compound  space group  case  theory  result
rock-salt GaN  Fm-3m  +4.5% biaxial strain in the (110) plane  TM  energy relative to the unstrained structure 54.20 meV per atom; direction-averaged in-plane stress σ$_{ip}$ (positive for tension) 20.34 GPa
SnMgP$_2$O$_8$  C2/m, #12  (100) plane strained biaxially by -1%  SevenNet-0 (machine-learned potential)  energy relative to the unstrained structure 1.359 meV per atom; direction-averaged in-plane stress σ$_{ip}$ (positive for tension) -1.864 GPa
Al$_2$PAsO$_8$  Cmmm, #65  shear strain of +3.6% between the [001] and [100] directions  r²SCAN  energy relative to the unstrained structure 8.477 meV per atom; shear stress τ 8.894 GPa
AlGaNP  R3m, #160  (0001) plane strained biaxially by -1%  TM  energy relative to the unstrained structure 2.187 meV per atom; direction-averaged in-plane stress σ$_{ip}$ (positive for tension) -2.257 GPa
zinc-blende magnesium telluride  -  under biaxial strain of -3% in the (111) plane, other dimensions fixed  r²SCAN  energy relative to the unstrained structure 17.19 meV per atom; direction-averaged in-plane stress σ$_{ip}$ (positive for tension) -2.935 GPa
Mo$_2$WS$_5$Te  P3m1, #156  (0001) plane strained biaxially by +0.5%  LDA  energy relative to the unstrained structure 0.742 meV per atom; direction-averaged in-plane stress σ$_{ip}$ (positive for tension) 1.321 GPa
rock-salt PbTe  Fm-3m  +1.2% uniaxial strain along [111]  SevenNet-0 (machine-learned potential)  energy relative to the unstrained structure 0.533 meV per atom; σ (uniaxial, tension positive) 0.407 GPa
rhombohedral graphite (carbon)  -  shear strain of +2.25% between the [1$\bar{1}$00] and [11$\bar{2}$0] directions  LDA  energy relative to the unstrained structure 6.052 meV per atom; shear stress τ 9.989 GPa